Computed values

| Compound | Case | Method | Remark | Electric quadrupole coupling constant C_Q of the O-17 nucleus [MHz] |
|---|---|---|---|---|
| amorphous InGaZnO4 of low density (5.24 g/cm³) | O atom (bonded to 1 In, 1 Ga and 1 Zn; 2.68 Å from the defect) at an O vacancy holding two H (charge 0; as two H on metals; the missing O was bonded to 2 Ga and 2 Zn; nearest metals Ga at 1.8 Å, Zn at 2.1 Å, Ga at 2.7 Å, Zn at 2.7 Å and Zn at 3.6 Å) | HSE06 on r2SCAN geometries | such values missed their lab check; a learned potential made the glass; includes a lasting rearrangement of the glass | 5.58 |